Computed values

[DFT (r2SCAN)] La6IrO12 in R-3, (21-31) surface: surface energy = 0.79 J/m²
[r2SCAN+rVV10] Li2B2Se5 in Cmcm, #63, (101) face: surface energy = 0.26 J/m²
[r2SCAN+rVV10] Ga2BiP in I-42d, (001) surface: surface energy = 0.86 J/m²
[r2SCAN+rVV10] HfNi3 in Pmmn, #59, (012) face, spin-restricted: surface energy = 2.77 J/m²
[RPBE] Ni5B2 in C2/c, #15, (310) face, spin-restricted: surface energy = 2.04 J/m²
[r2SCAN+rVV10] In2SnTe in I-42d, #122, (110) face: surface energy = 0.48 J/m²
[DFT (r2SCAN)] Sr2TcO4 in I4/mmm, #139, (001) face: surface energy = 0.81 J/m²
[DFT (r2SCAN)] Pd13Al2 in C2/m, (51-2) surface: surface energy = 1.52 J/m²
[DFT (r2SCAN)] TiFe5 in F-43m, #216, (210) face: surface energy = 2.54 J/m²
[DFT (r2SCAN)] Cd3BeTe4 in P-43m, #215, (110) face: surface energy = 0.28 J/m²
[DFT (r2SCAN)] Pb15MgTe16 in Im-3m, #229, (310) face: surface energy = 0.25 J/m²
[DFT (r2SCAN)] Nd2PdO4 in Cmce, #64, (311) face (remark: may be polar): surface energy = 1.32 J/m²